DFT results

compound	space group	system	theory	remark	smallest-magnitude principal value of the ²⁷Al hyperfine tensor [MHz]	²⁷Al principal hyperfine constant A_ii (middle in magnitude) [MHz]	principal ²⁷Al hyperfine coupling of largest magnitude [MHz]
wurtzite aluminum nitride	P6_3mc	Ga_Al-Vac_N complex, charge -2, spin 1/2, about Cs symmetry, nucleus: Al with 3 N at 1.99 to 2.01 Å, with the most spin	HSE	the isotropic part lacks core polarization	45.3	65.6	93.1
alpha-Al2O3	R-3c	interstitial Ta, charge +2, spin 1/2, about Ci symmetry, nucleus: Al with 6 O at 1.82 to 2.02 Å, 3.71 Å from the atom with the most spin, mean of 4 alike	HSE	this charge is never the stable one; the isotropic part lacks core polarization	8.55	8.61	10.9